With r2SCAN, against HSE06's band edges, we obtain for Ag replacing Zn in HgZn<sub>3</sub>O<sub>4</sub> in Pmn2<sub>1</sub> an acceptor transition level relative to the valence band maximum of 1.22 eV.

Calculations on LaCu3Se3 in P-31m with DFT-r2SCAN yield a K<sub>0</sub> of 67 GPa.

Calculations on Ba<sub>8</sub>Bi<sub>15</sub>AsO<sub>48</sub> in P312 with DFT-r2SCAN yield an E<sub>form</sub> of -1.5 eV atom⁻¹.

With DFT-r2SCAN, we obtain for the Ir<sub>3</sub>Si<sub>2</sub> (001) surface in Pnma (remark: perhaps lowered by a distortion) a surface formation energy of 1.8 J m⁻².

With the study of doping limits (r2SCAN, against HSE06's band edges), we obtain for stannite copper magnesium tin selenide a VBM-referenced Fermi energy at the hole-doping limit of 0.20 eV and an E<sub>C</sub> − E<sub>F</sub> at the n-type doping limit of 0.25 eV.

With r2SCAN+U, we obtain for V<sub>3</sub>MoO<sub>6</sub> in Ia-3 a K<sub>0</sub> of 212 GPa.

With r2SCAN+rVV10, we obtain for XeTe<sub>2</sub>O<sub>2</sub>F<sub>10</sub> in P2<sub>1</sub>/c a magnitude of the lattice energy of 114.3 kJ/mol.

With DFT-r2SCAN, we obtain for the (10-17) surface of pyrophanite (manganese metatitanate) in R-3 a surface formation energy of 0.9 J m⁻².

Calculations on a neutral In monovacancy in Dy<sub>2</sub>Co<sub>2</sub>In in Cmmm with DFT-r2SCAN (remark: 4f moments left out) yield a vacancy-induced change in total magnetic moment of 0.17 μ_B.

Calculations on Hg<sub>3</sub>CdTe<sub>4</sub> in P-43m with DFT-r2SCAN yield an E<sub>form</sub> of -0.3 eV atom⁻¹.

With DFT-HSE06, we obtain for Ho2Ti2O7 in Fd-3m (remark: 4f levels left out) a calculated min. direct gap of 4.49 eV.

Calculations on zinc-blende GeSi in F-43m with r2SCAN+rVV10 yield an atomic volume of 21 Å³ per atom.